| crystal | space group | system | functional | remark | result | experiment |
|---|---|---|---|---|---|---|
| (110) tetragonal TiNi4 surface | #87 | d_slab = 4.0 Å | r2SCAN meta-GGA | - | surface energy 2.77 J/m2 | - |
| monoclinic Sr4BiBr5 | #12 | neutral bromine vacancy (V_Br) (site 3 of 3), 30-atom supercell, referenced to the pure elements | r2SCAN meta-GGA | - | formation energy 4.43 eV | - |
| Sr2Sb2Te | I4/mmm | - | v2-sregTM | doubtful | density of states within about 0.2 eV of the Fermi level 0.101 states/eV per atom | - |
| rhombohedral LaYO3 | #148 | - | MACE-MPA-0 (machine-learned potential) | - | volume 16.4 Å³/atom | - |
| zinc-blende InAs | F-43m | - | HSE12 | - | calculated widest gap near the Fermi level 0.637 eV; calculated gap between filled and empty levels 0.637 eV | band gap 0.35 eV (zincblende, 300 K) |
| 4H-PbI2 | - | two-dimensional crystal, 2-layer | r2SCAN+D3(BJ) | - | cleavage energy 0.17 J/m2 | - |
| tetragonal WPd3Cu2 | #123 | - | r2SCAN+SOC | doubtful: it includes the strain energy of another functional's geometry | formation energy -0.05 eV/atom | - |
| orthorhombic Ti5Ge2Bi | #69 | substitutional zinc impurity at the germanium site (Zn_Ge), sublattice concentration 1/8 | r2SCAN meta-GGA | - | lattice constant a 9.589 Å; lattice constant b 9.598 Å; lattice constant c 12.05 Å; mean distance from the doped site to its 9 nearest neighbours 2.668 Å; change in volume per atom -0.031 % | - |
| triclinic GeSiC | #1 | substitutional antimony impurity at the germanium site (Sb_Ge) (site 3 of 4), sublattice concentration 1/8 | r2SCAN meta-GGA | doubtful | substitution energy 1.24 eV | - |
| In2Al5Sb7 | I-4m2 | Si substituting for Al (site 3 of 3), 1 in 10 | r2SCAN+D3(BJ)-ATM+SOC | doubtful: it includes the strain energy of another functional's geometry | substitution energy 1.78 eV | - |
| monoclinic CdSn2I6 | #12 | two-dimensional crystal, layer count 1 | HSE06+D3 | - | calculated smallest direct gap 2.912 eV | - |
| hexagonal Mn5BGe3 | #193 | - | DFT (PBEsol) | - | density of states within about 0.4 eV of the Fermi level 0.731 states/eV per atom; spin polarisation near the Fermi level -12.16 %; largest spin moment on one atom 2.126 μB | - |